Calculated properties

Compound & Symmetry & System & Functional & Remark & Result & lab value \\
\hline
V3Ru3Ga2 & R3m, rhombohedral & - & hybrid DFT (HSE06) & - & atomic volume 13.2 Å³ per atom & - \\
Sr3V2O8 & R-3m & +1.5% biaxial strain in the (0001) plane & DFT-LDA & doubtful & hole effective mass m_h* harmonically averaged over directions 2.117 m_e & - \\
N-Nb2O5 & - & +3% (100) biaxial strain, out-of-plane dimension fixed & DFT (PBEsol) & without LO-TO splitting & highest phonon wavenumber at q = 0 (without LO–TO splitting) 950 1/cm & unstrained Nb2O5 (H, P2/m): highest zone-centre phonon 995 cm⁻¹ (298 K) \\
BaCaIr2O8 & C2, monoclinic & - & BLYP & - & density of states within about 0.4 eV of the Fermi energy 0.599 states/eV per atom; spin polarization near the Fermi level 39.23 %; max. atomic spin moment m_s 0.444 μB & - \\